According to LC-ωPBE-D3(BJ)/SMD//B3LYP-D4 with no outer waters, the displacement of 2 H₂O from aqueous [Sc(H₂O)₇]³⁺ by one H₃SiO₄⁻ anion to form [Sc(H₃SiO₄)(H₂O)₅]²⁺ (ligand, in any protonation state: silicate) (remark: the same calculation in ωB97M-V/SMD missed its lab check; the method's mean absolute error on like measurements is 8.8 log units) has a log10 of the binding constant at 25 °C of 21.4. At the rev-vdW-DF2//PBE0-D3(BJ) level, the gas-phase reaction Ir(CH2CHCH2)(CO)3 → Ir(CO)3 + CH2CHCH2 (remark: not checked against measurements) shows a reaction enthalpy at 298 K of 251.4 kJ/mol. According to transition-state theory on optB88-vdW//r2SCAN+rVV10, the reaction C6H13S* + H2O → HexSH + OH* at a full inhibitor layer of hexanethiol (bound by HexSH → C6H13S* + ½ H2; 6.1 per nm²) on clean copper (111) surface (1.48 nm² surface unit cell, gas-phase pressure of 10 Pa) (remark: r2SCAN+rVV10 missed its lab check on layers' densities and losses; a higher saddle may lie on the way) has a log10 of the reverse rate constant in s⁻¹ (250 °C) of 12.8 and a log10 of the reaction probability per collision (250 °C) of -15.4. At the r2SCAN+rVV10//rev-vdW-DF2 level, the reaction SiBrCl3* → SiCl3* + Br* on Si-terminated NbSi2(10-12) (remark: not checked against measurements) shows a reaction energy (each species adsorbed separately) of -1.26 eV. At the scalar-relativistic LDA level, the isolated neutral Ca–Lu diatomic system (lowest electronic state found, unrestricted calculation) (remark: unlike r2SCAN's) shows a net number of unpaired spins (0.4 Å apart) of 1, a net number of unpaired spins (0.6 Å apart) of 1, a net number of unpaired spins (0.7 Å apart) of 1 and a net number of unpaired spins (2.8 Å apart) of 3. According to PBEsol on rescaled r2SCAN geometries, a Nᵢ center in titanium disilicide in Fddd, No. 70 (most stable position, N coordination: 2 Si + 1 Ti, N source: N₂(g)) (remark: not checked against measurements) has a solution energy (without zero-point energy) of 0.49 eV and a solution energy (with zero-point energy from r2SCAN) of 0.53 eV. According to BEEF-vdW on rev-vdW-DF2 geometries, an ordered monolayer of the phosphonic acid C4H11O3P (R-PO(OH)2 → RPO3* + H2, R = butyl) on bare Mo(110) (4.77 molecules per nm², 1 per cell) (remark: this kind of calculation missed its lab check; such changes were mostly too negative) has a change in work function on coating of -1.12 eV. According to r2SCAN+rVV10, an m-HfO₂ (011) slab in vacuum (P21/c, 8 cation layers) (after adsorption of 1 H₂O per 37 Å² on each of the two surfaces) (remark: not checked against measurements) has a mean bond length in cation layer 1 (counted from the surface, mean of both faces) of 2.083 Å, a mean bond length in cation layer 2 (counted from the surface, mean of both faces) of 2.124 Å, a mean bond length in cation layer 3 (counted from the surface, mean of both faces) of 2.122 Å and a mean bond length in cation layer 4 (counted from the surface, mean of both faces) of 2.123 Å. At the PBEsol + Boltzmann transport with a constant mean free path level, L12 LiAl₃ (after r2SCAN structural relaxation) (remark: the same calculation in r2SCAN missed its lab check; the mean Hall coefficient's sign depends on the scattering that is assumed) shows an ordinary weak-field Hall coefficient at 295 K (negative if electron-like) of -0.078 ×10⁻¹⁰ m³/C. At the r2SCAN+rVV10 level, one In atom on free-standing monolayer 1H-MoTe2 with two Te vacancies, one in each face and as close as they can be (remark: this method missed its lab check; the top is a crossing of two electronic states) shows an energy relative to the free atom (at the transition state for passing through) of -1.40 eV, an energy relative to bulk In (at the transition state for passing through) of 1.25 eV and an energy relative to an adatom on the pristine sheet (at the transition state for passing through) of -0.13 eV. At the r2SCAN on r2SCAN+rVV10 geometries level, a free-standing (110) slab of tetragonal (P42/nmc) Hf₀.₅Zr₀.₅O₂ with 6 cation layers (uncapped, strained -1.5% along both in-plane axes, Hf and Zr each occupying every other cation plane, face indexed on a 3.6 × 3.6 × 5.2 Å lattice) (remark: not checked against measurements) shows an energy of the equally strained crystal that it was cut from relative to the bulk monoclinic (P21/c) phase without strain of 144.7 meV per cation. According to optB86b-vdW, a 3-layer stack of MoS2 in AbA BcB CbC stacking (sites lettered from the bottom, anions in capitals) (remark: not checked against measurements) has a spacing between the facing atomic planes of layers 1 and 2 (from the bottom) of 3.038 Å and a spacing between the facing atomic planes of layers 2 and 3 (from the bottom) of 3.059 Å. According to r2SCAN on PBEsol geometries, randomly placed Ni vacancies in Ni2Al3 in P-3m1 (6.0 per 100 lattice sites, or 15% of the Ni sites) has a density of states at the Fermi level of 0.28 states/(eV atom). At the r2SCAN + Boltzmann transport level, D022 Al3Ti(112) with a flat, clean surface (surface cell area 110 Å²) (remark: this method missed its lab check on pure metals) shows a diffuseness 1 - p of electron scattering (share of drift momentum lost, 0 if specular) of 0.688, an added resistivity times thickness per surface of a thick film (averaged over current directions) of 17.37 μΩ cm nm, an added resistivity times thickness per surface of a thick film (current along [11-1]) of 18.29 μΩ cm nm, an added resistivity times thickness per surface of a thick film (current along [1-10]) of 16.45 μΩ cm nm, a diffuseness 1 - p of electron scattering (share of drift momentum lost, 0 if specular) (before relaxation) of 0.675 and an added resistivity times thickness per surface of a thick film (if it were fully diffuse) of 25.25 μΩ cm nm. At the HSE06 on r2SCAN geometries level, an O atom (bonded to 4 In at 2.11 to 2.56 Å) in low-density non-crystalline InGaZnO₄ (mass density 5.53 g/cm³) (quenched structure 5, no defects) (remark: such values missed their lab check; a learned potential made the glass) shows a quadrupole coupling C_Q of ¹⁷O of 2.35 MHz. At the transition-state theory on r2SCAN+rVV10 level, one Ar atom in a-SiC:H with 42 at.% H (modeled as Si₄₀C₄₄H₆₀) (bottleneck site of one supercell, within a ring formed by 12 Si and 12 C atoms, centred 1.4 Å from the closest atom of the undistorted network, shortest contact Ar···H = 2.23 Å) (remark: not checked against measurements; the glass is a bond-switching model; uncertain by an order of magnitude or more; a real film may be far more permeable) shows a log10 of the permeability in mol/(m s Pa) (that cell's, dilute gas, 25 °C) of -55.1, a log10 of the permeability in mol/(m s Pa) (that cell's, dilute gas, 200 °C) of -40.0 and a log10 of the permeability in mol/(m s Pa) (that cell's, dilute gas, 400 °C) of -32.3.